Calculations on the reactant complex of the gas-phase oxidative addition Ru(dmbd)(CO)2 + SiH2Cl2 → RuH(SiHCl2)(dmbd)(CO)2 (singlet; dmbd: 2,3-dimethylbutadiene) with ωB97X-D3(BJ) yield an entropy at 298 K and 1 bar relative to the separated reactants of -177.6 J/(mol K), a Ru-Cl distance (additional bond between the two reactants) of 2.55 Å, a Ru-Cl Mayer bond order (additional bond between the two reactants) of 0.35 and a total Hirshfeld charge on the first reactant's atoms of -0.08 e.
With HISS, we obtain for a W-on-Zr substitution in monoclinic zirconium dioxide (total magnetic moment 1 μB for q = +1 and 2 μB for q = 0) (remark: the host also self-traps holes; from an extrapolated curve; such barriers missed their lab check, and real ones can be far lower) a classical capture barrier from the configuration-coordinate curves (hole capture at charge 0) of 2.49 eV.